a (100)-oriented TiTa surface (No. 65) (9.7 Å film) was studied in PBEsol, where its surface energy equals 2.23 J/m².